DFT results

| formula | space group | case | method | remark | result |
|---|---|---|---|---|---|
| LiBeP | P4/nmm, No. 129 | - | PBE+D3(BJ) | - | isotropic shear modulus μ (Hill approximation) 50.43 GPa; modulus of elasticity (Hill average) 122.4 GPa; single-crystal elastic constant C11 196.1 GPa; single-crystal elastic constant C12 7.44 GPa; single-crystal elastic constant C13 26.87 GPa |
| AgFeC2O6 | R-3 | -3% uniaxial strain along [0001], other dimensions held | DFT-PBE | not the ground state | lowest ω_opt(Γ) (< 0 if imaginary) 104.2 cm⁻¹ |
| Ti4C3N | R-3m, No. 166 | ε_biax = -0.75% in the (0001) plane | DFT-PBE | - | strain perpendicular to the (0001) plane 0.377 % |
| HfTiSi2 | P21/m | - | DFT-PBEsol | - | density of states N(E) averaged over approximately EF ± 0.2 eV 0.272 states/eV per atom |
| GeSi4C5 | R3m, No. 160 | - | PET-OMAD-S (machine-learned potential) | - | lowest ω_opt(Γ) (< 0 if imaginary) 126.2 cm⁻¹ |
| Fe3PtNi2 | C2/m, No. 12 | (001)-plane biaxial strain: +3%, cell clamped out of plane | DFT-PBE | - | density of states N(E) averaged over approximately EF ± 0.2 eV 0.672 states/eV per atom; spin polarisation near the Fermi level -52.12 %; maximum local spin moment 2.832 Bohr magnetons; elastic strain energy 26.72 meV per atom; average in-plane stress (tensile positive) 10.92 GPa |
| HfTiMoN3 | P3m1, No. 156 | - | PET-OMAD-S (machine-learned potential) | - | volume per atom 10.2 Å³/atom |
| PdNi7 | Pmmm, No. 47 | - | MEAM (force field) | - | isotropic shear modulus μ (Hill approximation) 81.98 GPa; modulus of elasticity (Hill average) 214.7 GPa |